Simulation summary

rev-vdW-DF2 run on (101)-oriented alpha-cristobalite SiO₂ with 4.9 Q3 Si-OH surface sites per nm², band of the Al-O stretch of O bonded to Al and Hf (mixed with the Hf-O stretch of OH bonded to Hf; one mode per cell) at the reacting site after the step Hf-O-H* + AlMe3 → Hf-O-AlMe2* + CH4 (earlier: HfCl4 binds at O-H and loses Cl as HCl, then H2O replaces the grafted group's Cl with OH, releasing HCl (three times)), in-plane cell area of 1.6 nm² (remark: the product may have lower forms) finished: mean bond length ⟨r⟩ of the stretching bonds = 1.819 Å
RPBE-D3//r2SCAN+rVV10 run on acetylacetone (enol) adsorbed on β-Si3N4(10-10) with 4.5 NH2 and 4.5 NH per nm², coverage 0.76 per nm², reacted: split into C5H7O2 (unbound) and H (on N), 1 O-H bond opened (remark: not checked against measurements; other products may be lower) finished: reactive chemisorption energy, gas-phase reference (negative = exothermic) = -1.05 eV
r2SCAN+rVV10 run on zinc blende AlN co-doped with 16.7% Ca and 16.7% Sn on the cation sites, zero stress, one Al₃₂Ca₈Sn₈N₄₈ special quasirandom structure (SQS) (remark: not checked against measurements) finished: total energy relative to the wurtzite structure = 37.7 meV per formula unit
PBEsol on HSE06 geometries run on polar orthorhombic HfO₂ (space group Pca2₁), complex of a tantalum-for-hafnium substitution and an yttrium-for-hafnium substitution, charge -1, spin 1/2, about C1 symmetry, nucleus: Hf with 7 O at 2.04 to 2.24 Å, 3.47 Å from the atom with the most spin (remark: the electron may be partly the host's own) finished: Voronoi atomic spin population ρ = 0.009 electrons
r²SCAN run on C on N's site with added H near the interface of Al2O3 on GaN(0001), 1.5 Å into the GaN from interface 1, the Ga face, (0001), of GaN against Al2O3 (remark: one site in one model; its depth differs with its charge; not checked against measurements) finished: E_pass (vs. H₂ molecules, E_F at GaN midgap, exothermic if negative) = -0.58 eV
r2SCAN on HSE06 geometries run on alpha-Al₂O₃, complex of a gallium-for-aluminum substitution and a lanthanum-for-aluminum substitution, charge +2, spin 1, about C1 symmetry, nucleus: Al with 6 O at 1.78 to 2.24 Å, 6.63 Å from the atom with the most spin finished: aluminum-27 nuclear quadrupole coupling eQV_zz/h = -7.49 MHz, Voronoi atomic spin population ρ = -0.004 electrons
r²SCAN run on amorphous In-Ga oxide (In:Ga = 1:1), O atom (bonded to 2 In and 1 Ga; 3.85 Å from the defect) at an O vacancy holding one H (charge +1; as H on metal; the missing O was bonded to 3 In and 1 Ga; nearest metals Ga at 1.9 Å, In at 2.3 Å, In at 2.6 Å, In at 2.7 Å and Ga at 3.6 Å) (remark: such values missed their lab check; a learned potential made the glass) finished: ¹⁷O quadrupole coupling C_Q (eQV_zz/h) = 5.74 MHz, asymmetry parameter of the nuclear quadrupole interaction = 0.43
r2SCAN on HSE06 geometries run on cubic BN, complex of a carbon-for-nitrogen substitution and a magnesium-for-boron substitution, charge -1, spin 1/2, about C3v symmetry, nucleus: N with 4 B at 1.55 to 1.58 Å, 2.6 Å from the atom with the most spin, mean of 6 alike (remark: the sign means little, as η is near 1) finished: ¹⁴N NQCC = 0.19 MHz
PBE0-D3(BJ) on r2SCAN+rVV10 geometries run on vitreous Nb₂O₅, reaction Nb-O + HF → Nb-F + H-O of one molecule with one Nb-O bond, for one representative 2 Å Nb–O bond, attacked Nb coordinated by 6 O, leaving O by 2 Nb, Nb–O–Nb angle 163° (remark: a learned potential made the glass) finished: theoretical zone-center band gap of the bare supercell before adding the molecule = 5.09 eV, theoretical Γ-point electronic gap of the cell in the initial state (molecule in place, not yet reacted) = 5.10 eV
HISS run on a Ge dangling bond (backed by two Ge and one O) near the interface of SiO2 on Ge(001), 0.6 Å into the Ge from interface 1, total charge 0, reaction: Ge• + HCl → Ge-Cl + H (remark: one path at one site in one model; an end point may not be fully relaxed; may include a change elsewhere in the stack; not checked against measurements) finished: energy of the separated products relative to the separated reactants = 1.71 eV
r²SCAN run on hexagonal La₂O₃, complex of a hafnium-for-lanthanum substitution and hydrogen at an interstitial site, charge 0, at a 4-fold site of O, Cs symmetry, local vibrational mode: the 5th highest of 5, mostly of atoms other than the defect's H (remark: may lie within the host's longitudinal optical band) finished: fraction of the mode's kinetic energy on a nearby O atom = 0.10, mode kinetic energy fraction on O at 2.56 Å from the defect H atom (higher value of 2 such neighbors) = 0.10, mode kinetic energy fraction on O at 2.56 Å from the defect H atom (lower value of 2 such neighbors) = 0.10, modal KE fraction (O neighbour, 2.65 Å from defect H) = 0.10, mode kinetic energy fraction on O at 2.54 Å from the defect H atom (higher value of 2 such neighbors) = 0.07, mode kinetic energy fraction on O at 2.54 Å from the defect H atom (lower value of 2 such neighbors) = 0.07
LAK on r2SCAN geometries run on amorphous gallium zinc oxide with an atomic Ga:Zn ratio of 1:1, O atom (bonded to 1 Ga and 3 Zn; 2.51 Å from the defect) at an O vacancy with one H 2.2 Å away (charge -1; as H on metal; the missing O was bonded to 2 Ga and 2 Zn; the metals nearest to the vacant site are Ga at 1.4 Å, Ga at 1.6 Å, Zn at 2.1 Å, Zn at 2.6 Å and Zn at 2.7 Å) (remark: such values missed their lab check; a learned potential made the glass; metals trap two of the electrons) finished: ¹⁷O quadrupole coupling C_Q (eQV_zz/h) = 2.78 MHz
LDA run on polar Pca2₁ orthorhombic ZrO₂, (011)-oriented layer strained biaxially by -2%, whole-crystal polarization flip by way of the tetragonal polymorph (remark: the same calculation in r2SCAN+rVV10 missed its lab check; real films switch at far lower fields) finished: ideal coercive field from the steepest point of the switching energy profile, forward = 9.7 MV/cm, backward intrinsic coercive field (maximum-slope estimate from the switching path) = 9.6 MV/cm
harmonic transition-state theory on rev-vdW-DF2 run on reaction Ir(cod)(Cp)* + O* → Ir(cyclo[CCHCHCHCH])(cod)* + OH* on Ir(100), cod: 1,5-cyclooctadiene (remark: this method missed its lab check on barriers; an adsorbate's ring lies on the surface, and has nearly left its metal) finished: log10 of the reverse rate constant in s⁻¹ at 300 °C, per site at unit coverages = -21.5
HSE06 (relaxed in HSE06) + transition-state theory with r2SCAN prefactors run on interstitial H in amorphous In-Sn-Zn-O with an In:Sn:Zn atomic ratio of 4:1:1, site mean (remark: a learned potential made the glass; not checked against measurements) finished: log10 k_hop(100 °C) in s⁻¹, minimum-E_a H⁺ transfer to a neighbouring O, defect charge +1 = 6.5, log10 k_hop(250 °C) in s⁻¹, minimum-E_a H⁺ transfer to a neighbouring O, defect charge +1 = 8.3
binary-encounter-Bethe (BEB) theory on G0W0 levels//ωB97X-D3(BJ) run on gaseous ZrCl(OH)2, name: chlorodihydroxozirconium (remark: not checked against measurements) finished: maximum of the total ionization cross section σ_ion(E) for electron collisions = 12.6 Å², energy of the electron-impact ionisation cross-section maximum = 76 eV
HSE06 ΔSCF on r2SCAN geometries run on amorphous 1:3:2 indium-gallium-zinc oxide, Ga atom (neighbours O at 1.82, 1.82, 1.83 and 1.84 Å; nearest metal Ga at 2.81 Å; 2.44 Å from the defect) at interstitial H (charge +1; as a hydroxyl; nearest metals Ga at 2.4 Å, Zn at 2.6 Å, Ga at 2.7 Å, Ga at 2.9 Å and Zn at 3.0 Å) (remark: not checked against measurements; a learned potential made the glass; without the cell's charged background, about 0.2 eV higher per unit of positive charge) finished: Ga 2p core-level binding energy shift relative to the Ga average in the defect-free film = 0.50 eV
rev-vdW-DF2//r2SCAN+rVV10 run on fluorinated monoclinic ZrO2(-111), with 18.0 F per nm², reaction Zr* + 4 F* + TMEDA(g) → Zr vacancy + ZrF4(TMEDA)(g) (TMEDA = tetramethylethylenediamine) at a top Zr atom (originally bonded to 6 F; already out on the surface, 6.4 Å from its lattice site), in a rebuilt form of the surface, 1.33 nm² cell (remark: not checked against measurements; the surface has many rebuilt forms, and lower ones may exist; the surface is metastable, as it has a lower form) finished: energy of the overall reaction per atom removed = 0.25 eV
RPBE//rev-vdW-DF2 run on layer of adsorbed CH₃O on Al-terminated D0₂₃-ZrAl₃(110), in-plane cell area 1.47 nm² (remark: not checked against measurements; the surface itself rearranges) finished: coverage-dependent average formation energy per adsorbate, θ = 8.2 nm⁻², relative to CH₄, H₂O and H₂ in the gas phase = 0.51 eV, coverage-dependent average formation energy per adsorbate, θ = 10.9 nm⁻², relative to CH₄, H₂O and H₂ in the gas phase = 0.74 eV
ωB97M-V//r2SCAN+rVV10 run on α-AlF₃(112̄0) surface, reaction Al(PMe3)* + PMe3(g) → Al(PMe3)2* at a top Al atom (originally bonded to 5 F), surface area of 1.39 nm² per cell (remark: not checked against measurements; a state may be metastable) finished: reaction energy of the ligand's uptake = -0.15 eV
HSE06 on r2SCAN+rVV10 geometries run on GaN:Sr,Sn (12.5 and 12.5 cat%, respectively), layered hexagonal structure with the layers fixed flat, zero stress, one Ga₃₆Sr₆Sn₆N₄₈ special quasirandom structure (SQS) (remark: this method missed its lab check) finished: theoretical band-gap energy (counting any defect levels) = 1.50 eV
GGA-PBEsol run on a single Mn adatom on Nb(100) (remark: the same calculation in r2SCAN+rVV10 missed its lab check on metal adatoms; functionals disagree on its spin) finished: adsorption energy referenced to the isolated gas-phase atom (negative if bound) = -4.534 eV
r²SCAN run on amorphous indium gallium oxide with an atomic In:Ga ratio of 1:5, O atom (bonded to 1 In and 3 Ga; to 1 In and 2 Ga without the defect; 3.80 Å from the defect) at an O vacancy (charge 0; the missing O was bonded to 4 Ga; nearest metals Ga at 1.5 Å, Ga at 2.0 Å, Ga at 2.3 Å, Ga at 2.4 Å and Ga at 3.3 Å) (remark: not checked against measurements; a learned potential made the glass; with the core hole its sign may differ) finished: initial-state contribution to the O 1s binding energy shift from the average over O atoms in the defect-free film = -0.25 eV, O 1s binding energy shift in the initial-state approximation, relative to the same atom without the defect = 0.21 eV
rev-vdW-DF2 run on bare rutile TiO2(110), ordered monolayer of the sulfonic acid C18H38O3S (R-SO3H → RSO3* + H*, R = octadecyl, H* on a surface anion), 3.49 molecules per nm², 2 per cell (remark: this kind of calculation missed its lab check; sensitive to the slab's thickness) finished: monolayer thickness (top atom of the uncoated surface to top atom of the molecules, excluding H) = 16.8 Å
r2SCAN+rVV10 run on Pb-alloyed RP Sr₅Ti₄O₁₃ (1 Sr → Pb per 2 f.u.), at zero stress, P1 phase, undistorted RP axes with a ≤ b (remark: not checked against measurements; the cell is polar, so this may be a frozen ferroelectric's response; includes local shifts around the defects) finished: formal-charge ionic polarization = 4.7 μC/cm2
TASK on r2SCAN geometries run on SiGe (F-43m) with Tl replacing 1.56% of the Si atoms (3.7×10²⁰ cm⁻³), neutral dopants arranged periodically in an ordered alloy, fixed undoped r2SCAN cell, without spin-orbit interaction (remark: not checked against measurements) finished: E_V − E_F = 0.195 eV, conduction band edge energy measured from the Fermi level = 1.168 eV
HSE06 ΔSCF on r2SCAN geometries run on zinc-blende GaAs (space group F4̄3m), iridium at an interstitial site, charge -1, atom: As with 4 Ga at 2.41 to 2.79 Å and 1 Ir at 2.48 Å, 2.5 Å from the defect (remark: such values missed their lab check; one k-point can split like atoms by about 0.3 eV) finished: As 3d core-level shift (CLS) referenced to the ideal bulk crystal = -0.45 eV
rev-vdW-DF2 run on reaction Ti(C₆H₆)₂(g) + 3 SiH₂Cl₂(g) → TiSi(s) + 2 C₆H₆(g) + 2 SiHCl₃(g) + 2 H₂(g) (remark: this method missed its lab check, putting depositions too far uphill) finished: reaction energy from total electronic energies = -1.71 eV, Δ_rG at 200 °C, p_i = 1 bar for every gas = -2.74 eV, Δ_rG at 300 °C, p_i = 1 bar for every gas = -2.94 eV, Δ_rG at 400 °C, p_i = 1 bar for every gas = -3.15 eV
r2SCAN on HSE06 geometries run on tetragonal GeO₂, molybdenum-for-germanium substitution, charge +1, spin 1/2, about D2h symmetry finished: net spin magnetization summed over all Ge sites = 0.06 electrons, net spin magnetization summed over all Mo sites = 0.81 electrons, net spin magnetization summed over all O sites = 0.13 electrons
ωB97X-D3(BJ) run on transition state of the gas-phase reaction Ru(EtCp)(dmpd) + Si(NH2)4 → Ru(EtCp)(NH2) + Si(NH2)3(CH(C(CH2)(CH3))2), singlet path, step 1 of 2; second reactant: a molecular model of an amino group; surface modeled: silicon nitride; dmpd: 2,4-dimethylpentadienyl (remark: another of the model's groups binds in the highest saddle, which may lie too low) finished: imaginary-mode wavenumber (magnitude) = 205 cm-1, internuclear distance R(Ru–N) of the additional bond between the two reactant fragments = 2.19 Å, Mayer bond order of the additional Ru–N bond between the two reactants = 0.40, internuclear distance R(Ru–Si) of the additional bond between the two reactant fragments = 2.70 Å, Mayer bond order of the additional Ru–Si bond between the two reactants = 0.13, sum of Hirshfeld charges on the atoms of the first reactant = -0.08 e
r2SCAN+rVV10 on rescaled r2SCAN geometries run on MoC (space group P6̄m2), fluorine at an interstitial site, P_HF = P_H₂ = 1 bar, solid solution only, compounds not considered (remark: not checked against measurements) finished: log₁₀ solubility of F (F/host atomic ratio) at 100 °C = -69.0, log₁₀ solubility of F (F/host atomic ratio) at 400 °C = -40.3, log₁₀ solubility of F (F/host atomic ratio) at 800 °C = -26.9
rev-vdW-DF2 run on Si(100)-(2×1):H with one H bonded to each Si of every dimer, band of the C-C stretch of CH bonded to two C and Ru (mixed with the bend of CH bonded to two C and Ru; the higher in wavenumber of 2 such; 2 modes per cell) at the reacting site after the step Si-H* + RuCp2 → Si-Ru(C5H5)* + CpH, in-plane cell area of 1.2 nm² (remark: not checked against measurements; the product may have lower forms) finished: infrared band strength per cell for out-of-plane polarisation = 1.5 km/mol